Calculated properties

Calculations on a W atom (in F5W; bonded to 5 F, and to N of the surface) of the adsorbed product of the step WF6 → WF5* + F* on clean (10-10)-oriented GaN surface (coverage 1.01 per nm²) with r²SCAN+rVV10 (remark: the product may have lower forms) yield a shortest bond length W-F of 1.82 Å, a longest bond length W-F of 2.00 Å, a bond length W-N (to the surface) of 1.91 Å and a height above the adsorbate-free surface's top heavy atom of 2.1 Å.